| compound | symmetry | case | functional | remark | result |
|---|---|---|---|---|---|
| otherwise saturated H/Si(001)-(2×1) surface | - | reaction SnH2* → Sn* + H2(g) (elimination from an adsorbed fragment; the group's H leaves with one of its own H atoms) bridging neighbouring atoms of two dimers in one row (Si and Si), slab area 2.36 nm² per cell | HSE06-D3(BJ)//r2SCAN+rVV10 | its k-points omit Γ, so the gap may be too wide | lowest unoccupied eigenvalue of the final-state slab (E$_{vac}$ = 0, any gas-phase product removed) -3.51 eV |
| clean CoSi$_{2}$(111) surface with Si–Co–Si trilayer termination | - | surface Co atom (bonded to 7 Si, and to Cl of the adsorbate; 0.5 Å below the adsorbate-free surface's top heavy atom) beside reacted SiHCl3 (split into Cl2Si (on Co and Si), H (on Si) and Cl (on Co and Si)), coverage 0.91 × 10¹⁴ cm⁻² | RPBE ΔSCF on r2SCAN+rVV10 geometries | its lab check passed, but had no case like this; its calibration, in a metal, may not carry over; other products may be lower | Co 2p3/2 binding energy (referenced to the Fermi level, calibrated to one measured line) 778.31 eV |
| 4H-SiC | P6$_{3}$mc | F–vacancy defect pair (FC–VSi), energetically preferred configuration in each charge state | DFT-HSE06 | not checked against measurements | Ω$_{rel}$ at q = 0 3.6 Å3; biaxial strain coefficient of the formation energy, (001) plane, tensile strain positive, charge state q = 0 -64 meV/%; strain derivative of the defect formation energy for uniaxial stress along [100] (tensile strain positive), charge state 0, minimum over defect orientations -46 meV/%; dE_f/dε for uniaxial stress ∥ [100] (ε > 0 in tension, q = 0, max. over orientations) 9 meV/% |
| ion-pair production in the gas phase (e + Ca(O$_{2}$CH)$_{2}$ → Ca(O$_{2}$CH)⁺ + O$_{2}$CH⁻ + e) | - | - | B2GP-PLYP-D3(BJ)//ωB97X-D3(BJ) | not checked against measurements | thermochemical threshold E$_{th}$(0 K) 7.81 eV |
| cubic Al | Fm$\bar{3}$m | H-N interstitial pair, 108-site supercell, pair separation 2.70 Å, 1 common host neighbor, H coordinated by 4 Al and N by 4 Al | PBEsol on rescaled r2SCAN geometries | not checked against measurements; takes r2SCAN's k-mesh correction, which is too large for this functional | pair binding energy (positive when binding is favorable) 0.099 eV |
| neutral Be atom interacting with a neutral Rh atom in vacuum | - | lowest electronic state found, relative to the separated-atom limit | scalar-relativistic ωB97M-V | not checked against measurements | interaction potential at an internuclear distance of 0.9 Å 45.99 eV; interaction potential at an internuclear distance of 1 Å 26.98 eV; interaction potential at an internuclear distance of 1.1 Å 15.65 eV; interaction potential at an internuclear distance of 1.2 Å 8.868 eV; interaction potential at an internuclear distance of 1.3 Å 4.421 eV; interaction potential at an internuclear distance of 1.4 Å 1.466 eV |
| monoclinic HfO$_{2}$ | P2$_{1}$/c | P at the O position (PO), O site with 3 Hf ligands, mean bond length 2.08 Å, net spin moment 0 μB when the charge is +7 and 1 μB when it is +6 | DFT-r2SCAN | it has rearranged away from the named sites; one charge is never the lowest (negative U); an unsure charge correction; such energies were too low in their lab check | vertical emission energy for radiative electron capture at charge state +7 1.08 eV |
| an isolated pair of neutral Be and As atoms | - | lowest electronic state found, spin-unrestricted | scalar-relativistic r2SCAN | - | mean-square total spin ⟨S²⟩ at a distance of 0.8 Å 0.76; mean-square total spin ⟨S²⟩ at a distance of 0.9 Å 0.76; mean-square total spin ⟨S²⟩ at a distance of 1 Å 0.76; mean-square total spin ⟨S²⟩ at a distance of 1.1 Å 0.76; mean-square total spin ⟨S²⟩ at a distance of 1.2 Å 0.76; mean-square total spin ⟨S²⟩ at a distance of 1.3 Å 0.76 |
| gas-phase dissociative electron attachment e⁻ + PH(tBu) → P(tBu)⁻ + H | - | - | PBE0-D3(BJ)//ωB97X-D3(BJ) | not checked against measurements | thermochemical threshold E$_{th}$(0 K) 2.39 eV |
| gaseous InH2Me | - | name: dihydrido(methyl)indium | r2SCAN-D4//ωB97X-D3(BJ) | not checked against measurements | ionisation energy (vertical) 9.53 eV; AIE 8.51 eV; vertical electron affinity (VEA) 0.24 eV; AEA 0.52 eV; negative-ion vertical detachment energy 1.14 eV |
| α-cristobalite SiO$_{2}$(101) surface with 4.9 single silanol groups per nm² | - | N atom (in a molecule with no bond to the surface; bonded to H, N and C; donating an H bond to O) of intact adsorbed benzotriazole, coverage 0.61 × 10¹⁴ cm⁻² | PBEsol ΔSCF on r2SCAN+rVV10 geometries | not checked against measurements | core-level N 1s binding-energy shift (relative to N bonded to H, C and N in gaseous benzotriazole) -0.22 eV |
| reaction Rh(acac)3(g) + 9 H2O(g) → Rh(s) + 15 CO(g) + 39/2 H2(g) | - | acac: acetylacetonate | rev-vdW-DF2 | this method missed its lab check, putting depositions too far uphill | reaction energy without zero-point or thermal corrections 24.56 eV; free energy of reaction, ΔG$_{r}$, at 200 °C and a partial pressure of 1 bar for each gas 3.90 eV; free energy of reaction, ΔG$_{r}$, at 300 °C and a partial pressure of 1 bar for each gas 0.56 eV; free energy of reaction, ΔG$_{r}$, at 400 °C and a partial pressure of 1 bar for each gas -2.81 eV |
| wurtzite AlN | - | O at the N position (ON), energetically preferred configuration in each charge state | DD-r2SCAN | not checked against measurements | relaxation volume in charge state +1 with the Fermi level at the valence band maximum -0.9 Å3; relaxation volume in charge state +1 with the Fermi level at the conduction band minimum 6.1 Å3; change in formation energy per unit tensile biaxial strain in the (001) plane for charge state +1 with the Fermi level at the valence band maximum 116 meV/%; dE^f/dε under [100] uniaxial tension, charge state +1, E$_{F}$ = E$_{V}$ 41 meV/% |
| a regular B-N bond near the interface of h-BN on monolayer MoS2 | - | 1.8 Å into the h-BN from interface 1, total charge 0, reaction: among the atoms of B-N + H2, a step that breaks H-H and forms B-H and N-H | r2SCAN+rVV10 | one path at one site in one model; a more direct path may be much lower; an end point may not be fully relaxed; may include a change elsewhere in the stack; not checked against measurements | E$_{TS}$ − E$_{IS}$ 1.79 eV; reverse reaction barrier 0.53 eV |
| O vacancy in the vicinity of the a-InGaZnO$_{4}$/a-HfO$_{2}$ interface | - | at a depth of 2.4 Å in amorphous InGaZnO$_{4}$ from interface 1, with 1 Ga, 2 In and 1 Zn nearest neighbors | DFT-HSE06 | one site in one model; one charge is only metastable; the glass itself may hold the carrier; includes a wider rearrangement of the stack; not converged with the cell's size; a lower structure may be missing; this method missed its lab check | (+2/0) charge transition level above the VBM of amorphous HfO$_{2}$ 2.73 eV; E$_{c}$ − E(+2/0), amorphous HfO$_{2}$ 2.82 eV |
| dissociation of adsorbed CHCHCHCHCCHO into adsorbed CCHCHCHCCHO and H on Ir(211) | - | - | rev-vdW-DF2 | not checked against measurements | energy of reaction with all species adsorbed separately 0.09 eV |
| 2H-WSe2 | P63/mmc | O on Se's site next to interstitial H, 2H polytype, at the measured lattice, charge -1, atom: W with 1 O at 2.21 Å and 5 Se at 2.52 to 2.57 Å, 2.2 Å from the defect | DFT-r2SCAN | - | QTAIM atomic charge of W in the ground state 1.14 e; Bader charge difference Δq of W (defective minus pristine crystal) 0.04 e |
| perovskite polymorph of BaSnO$_{3}$ | - | (001) epitaxial film at a biaxial misfit strain of -2%, I4/mcm phase, pseudocubic axes chosen so that a ≤ b | PBEsol on r2SCAN+rVV10 geometries | not checked against measurements | average Born effective charge of Ba along the a axis 2.80 e; average Ba Born charge Z* parallel to b 2.80 e; average c-axis Born charge of barium 2.79 e; average Born effective charge of Sn along the a axis 4.38 e; average Sn Born charge Z* parallel to b 4.38 e; average c-axis Born charge of tin 4.46 e |
| monoclinic InGaZnO$_{4}$ | P2/m | N–vacancy defect pair (NO–VIn), Ga and Zn ordered in rows, charge 0, spin 1, on the In site with 6 O at a mean 2.19 Å and the O site with 1 Ga and 3 In at a mean 2.15 Å, about C1 symmetry, nucleus: O with 2 Ga at 1.87 to 2.19 Å and 2 Zn at 1.95 to 1.97 Å, 3.06 Å from the atom with the most spin | DD-PBE0 on HSE06 geometries | the sign means little, as η is near 1 | oxygen-17 quadrupole coupling constant (QCC) 2.61 MHz |
| RhSi | Pnma | 0.2 at.% excess Si | PBEsol + transition-state theory with r2SCAN vibrations | the same calculation in r2SCAN missed its lab check on diffusion in compounds; a lower path may exist | activation energy for net-transport (non-tracer) diffusion of Si along the c axis at 300 °C 1.96 eV; lg D of Si parallel to c at 100 °C, mass-transport diffusivity rather than tracer diffusivity, D in cm² s⁻¹ -28.7; lg D of Si parallel to c at 300 °C, mass-transport diffusivity rather than tracer diffusivity, D in cm² s⁻¹ -19.5; lg D of Si parallel to c at 400 °C, mass-transport diffusivity rather than tracer diffusivity, D in cm² s⁻¹ -16.9 |
| wurtzite AlN with Y on 8.33% of the cation sites, with the dopants filling whole columns along c | - | stress-free, Al44Y4N48 cell | DFT-HSE06 | the same calculation in r2SCAN+rVV10 missed its lab check | k$_{t}$^2 7.4 % |
| wurtzite GaN | - | antisite Ga on the N sublattice (GaN), total magnetization (μB): 2 for q = 0, 1 for q = -1 | DFT-r2SCAN | from an extrapolated curve; such barriers missed their lab check, and real ones can be far lower | classical barrier for hole capture at charge state -1 (configuration-coordinate diagram) 1.33 eV |
| the gas-phase dissociative electron attachment e⁻ + GaH2(OtBu) → GaH2⁻ + OtBu | - | - | B2GP-PLYP-D3(BJ)//ωB97X-D3(BJ) | not checked against measurements | thermochemical threshold E$_{th}$(0 K) 3.12 eV |
| wurtzite Al$_{0.67}$Sc$_{0.33}$N(0001) thin-film capacitor with its top and bottom Pt(111) electrodes shorted together | - | 8 cation planes thick, ordered alloy with zigzag chains of the rarer cation, fcc Pt strained to fit the film, abrupt single-domain model, with Si in place of all the outermost cations at its top interface | LDA on r2SCAN+rVV10 geometries | not checked against measurements; an electrode reconstructed | ferroelectric modulation of the two-interface mean electron barrier (P↑ minus P↓) 0.15 eV; energy difference between polarization states (up minus down) 0.54 J/m^2 |